1. surface reaction Al(CH₃CH(CH₂)CH₃)(C5H5)(ad) → Al(C5H5)(ad) + CH₃CH(CH₂)CH₃(ad) on Al-terminated Ni₂Al₃ (10-11): rev-vdW-DF2 d(Al–C) at the transition state for the bond being cleaved 3.70 angstrom, TS imaginary mode frequency with a frozen slab (absolute value) 114 cm-1, ZPE(TS) − ZPE(reactant state) -0.04 eV
2. reaction Al(CH3)2(Cp)* → Al(CH3)(Cp)* + CH3* on Al-terminated D023-ZrAl3(110): rev-vdW-DF2 (remark: the saddle has no imaginary mode on a rigid slab) d(Al–C) at the transition state for the bond being cleaved 2.35 angstrom, net QTAIM charge on the adsorbate in the transition state -1.17 e, ZPE(TS) − ZPE(reactant state) -0.01 eV